First-principles data

Crystal, System, Functional, Remark, "Core-level O 1s binding energy (from the vacuum level of the adsorbate-free surface, calibrated to one measured line) [eV]", Core-level O 1s binding-energy shift (relative to the substrate's own line) [eV], Initial-state part of the O 1s shift (relative to the substrate's own line) [eV], Final-state (screening) part of the O 1s shift (relative to the substrate's own line) [eV]
α-cristobalite SiO₂(101) with 4.9 Q³ silanols/nm², "surface O atom (bonded to Si, and to Si of the adsorbate; level with the adsorbate-free surface's top heavy atom) beside the adsorbed product of the step O-H* + SiH(NMe2)3 → O-Si(NMe2)3* + H2, θ = 0.61 nm⁻²", r2SCAN ΔSCF on r2SCAN+rVV10 geometries, "its lab check passed, but had no case like this; the product may have lower forms", 537.52, -0.46, -0.31, -0.15